Computed values

At the DFT (PBEsol) level, BaSr2Mg (Fm-3m) shows an enthalpy of formation of 0.03 eV/atom. According to HSE06 hybrid DFT, In2ZnAg3 (P4/mmm, #123) has an enthalpy of formation of -0.02 eV/atom. According to DFT-LDA, WTa5C6 (C222) (remark: doubtful: it includes the strain energy of another functional's geometry) has an enthalpy of formation of 0.08 eV/atom. At the DFT (PBEsol) level, BaSrCu4O4 (I-4m2) shows an enthalpy of formation of -1.41 eV/atom.